First-principles data

ZrSi2 in Cmcm, (100) surface, 5.5 Å film; GGA-PBEsol; mean distance to the nearest neighbour: 2.521 Å; distance between the film's outermost nuclei: 3.817 Å; shortest distance between two atoms: 2.328 Å
ordered In0.375Ga0.375Al0.25N in Pm, neutral vacant N site (site 2 of 8), 32-atom cell, from the pure elements; r²SCAN; defect formation energy: 3.5 eV
InAl6P4As3 in R3m, neutral As-on-Al antisite (site 3 of 6), 42-atom cell, from the pure elements; HSE; defect formation energy: 2.9 eV
KCuTe in P6_3/mmc, (11-20) surface plane, 8.8 Å film; DFT-LDA; electron affinity: 2.5 eV
ordered Cs1.5Rb0.5Te in P-4m2, neutral vacant Cs site (site 2 of 3), 24-atom cell, from the pure elements; HSE (remark: doubtful: it includes the strain energy of another functional's geometry); defect formation energy: 2.8 eV
IrAg2Zn8 in Immm, (001) surface, 11.3 Å film; OFR2; work function: 4.1 eV
Pt5NiGe4 in Amm2, (010) surface, 6.9 Å film; GGA-PBEsol; surface energy: 1.3 J/m²
LuScO2 in R-3m, (11-20) surface plane, 5.2 Å film; sX-LDA (remark: doubtful); work function: 3.0 eV
Ba2Rh in P-3m1; r²SCAN (remark: doubtful); density of states within about 0.2 eV of the Fermi level: 0.608 states/eV per atom
diniobium trioxide in C2/c, (100) surface plane, 8.2 Å film; r2SCAN+D3(BJ)-ATM; density of states within about 0.2 eV of the Fermi level: 0.247 states/eV per atom
ordered Mg0.5Hg0.25Zn0.25S in P3m1; HSEsol; calculated smallest direct gap: 2.031 eV
Zr3Rh2AuAl3 in P-62m, neutral antisite Au on the Zr sublattice, 27-atom cell, from the pure elements; HSE (remark: doubtful: it includes the strain energy of another functional's geometry); defect formation energy: 2.0 eV